First-principles data

MnFePt₂ [Pmmm] was studied in MACE-MPA-0 (machine-learned potential), where its shear modulus (Hill average) equals 71.03 GPa and its Young's modulus (Hill average) equals 189.8 GPa.
Within WC, HfMoO5 [Cm] (Cm order with 71% unlike pairs) (remark: doubtful: it includes the strain energy of another functional's geometry) is found to have a formation energy of -2.6 eV per atom.
Within GGA-PBE, FePtPdNi [Pmmm] is found to have a formation energy of -0.2 eV per atom.
La₂LuAl₃O₉ [Cmmm] (at p = 3 GPa) was studied in PET-OMat-S+D3(BJ) (machine-learned potential), where its volume equals 10 Å³ per atom.
ordered MnTe₀.₅Se₀.₅ [R3̄m] was studied in GGA-PBEsol, where its volume equals 20 Å³ per atom.
Within r²SCAN, LuTaO₄ [P4̄m2] (remark: without LO-TO splitting) is found to have a highest zone-center phonon of 675 cm⁻¹.
Within GGA-PBEsol, Cs2HgBiF6 [Fm-3m] is found to have a volume of 22 Å³ per atom.
Within rigid-ion Morse (force field), TiSiO₄ [I4₁md] ((100) in-plane biaxial strain of +1.5%) is found to have a volume of 10 Å³ per atom.